First-principles data

* reaction Ru(acac)2(CO)2(g) + 6 (CH3)2NNH2(g) → Ru(s) + 6 CH3NCH2(g) + 6 HCN(g) + 6 CO(g) + 13 H2(g), acac: acetylacetonate: ωB97M-V with measured sublimation enthalpies (remark: this method missed its lab check) 298 K reaction enthalpy 13.67 eV